DFT results

formula, symmetry, functional, remark, alloy formation enthalpy from the P3m1 parent compounds WCrN2 and WCrP2 [meV per atom]
WCrPN, P3m1, DFT-r2SCAN, doubtful: it includes the strain energy of another functional's geometry, 164.7